formula; system; theory; remark; result
clean W(110); "Cl atom (bonded to 3 W of the surface; one of 3 alike) of reacted InCl3 (split into In (on W) and 3 × Cl (on W)), surface coverage 0.88 nm⁻²"; PBEsol ΔSCF on r2SCAN+rVV10 geometries; "not checked against measurements; other products may be lower"; ΔBE(Cl 2p3/2) vs. Cl bonded to In in InCl3(g) (adsorbate-free surface work function Φ added) -1.38 eV
fluorinated monoclinic HfO2(001), with 7.6 bridging F per nm²; "Cl atom (bonded to Ti; Cl-Ti 2.19 Å) of intact adsorbed TiCl4, coverage 0.95 per nm²"; HSE06 ΔSCF on r2SCAN+rVV10 geometries; "not checked against measurements; one of several forms of this termination; the surface is metastable, as it has a lower form"; Cl 2p3/2 binding energy shift relative to Cl bonded to Ti in gas-phase TiCl4 -1.61 eV
SH- and H-passivated Ge(100)-2×1 (one of each per dimer, SH lining one side of the row and H the other); "Cl atom (in Cl3Hf; bonded to Hf; Cl-Hf 2.30 Å) of the adsorbed product of the step S-H* + HfCl4 → S-HfCl3* + HCl, surface coverage 0.78 nm⁻²"; HSE06 ΔSCF on r2SCAN+rVV10 geometries; "not checked against measurements; the product may have lower forms"; Cl 2p3/2 binding energy shift relative to Cl bonded to Hf in gas-phase HfCl4 -1.79 eV
bare TiN(100); "Cl atom (in Cl4Ta; bonded to Ta, and to Ti of the surface; one of 4 alike) of the adsorbed product of the step TaCl5 → TaCl4* + Cl*, coverage 0.86 per nm²"; RPBE ΔSCF on r2SCAN+rVV10 geometries; "not checked against measurements; the product may have lower forms"; ΔEB(Cl 2p3/2) + Φ(adsorbate-free surface), relative to the average over 5 Cl bonded to Ta in gaseous TaCl5 -3.77 eV
α-cristobalite SiO2(101) with 4.9 Q³ silanols/nm²; "Cl atom (in ClH2NOV; bonded to V) of the adsorbed product of the step O-VOCl2* + NH3 → O-VOCl(NH2)* + HCl (earlier: VOCl3 binds at O-H and loses Cl as HCl), surface coverage 0.61 nm⁻²"; PBEsol ΔSCF on r2SCAN+rVV10 geometries; "not checked against measurements; the product may have lower forms"; Cl 2p3/2 binding energy shift relative to Cl bonded to V in gas-phase VOCl3 -1.31 eV
C-type (bixbyite) In2O3(111) without adsorbates; "Cl atom (in Cl3Ti; bonded to Ti; one of 2 alike) of reacted TiCl4 (split into Cl3Ti (on In and O) and Cl (on In)), surface coverage 0.56 nm⁻²"; PBEsol ΔSCF on r2SCAN+rVV10 geometries; "not checked against measurements; other products may be lower"; Cl 2p3/2 binding energy shift relative to Cl bonded to Ti in gas-phase TiCl4 -2.50 eV
clean, distorted cubic TaN(100) surface; "Cl atom (bonded to B, and to Ta of the surface; one of 2 alike) of intact adsorbed BCl3, surface coverage 0.65 nm⁻²"; r2SCAN ΔSCF on r2SCAN+rVV10 geometries; "not checked against measurements; the thin slab distorts; the surface is metastable, as it has a lower form; the slab is probably too thin, so it may be 0.4 eV off; a bond of the surface opens"; "ΔBE(Cl 2p3/2) vs. Cl bonded to B in BCl3(g) (adsorbate-free surface work function Φ added) -3.17 eV; Cl 2p3/2 BE shift, initial-state part (adsorbate-free surface WF added, reference: Cl bonded to B in gas-phase BCl3) -0.63 eV; electronic relaxation part of the work-function-corrected chlorine 2p3/2 XPS shift vs. Cl attached to B in BCl3 vapour (Φ of the adsorbate-free surface added) -2.54 eV"
clean Ru(0001); "Cl atom (bonded to Ta, and to 2 Ru of the surface; one of 2 alike) of intact adsorbed TaCl5, surface coverage 0.99 nm⁻²"; PBEsol ΔSCF on r2SCAN+rVV10 geometries; not checked against measurements; ΔEB(Cl 2p3/2) + Φ(adsorbate-free surface), relative to the average over 5 Cl bonded to Ta in gaseous TaCl5 -1.75 eV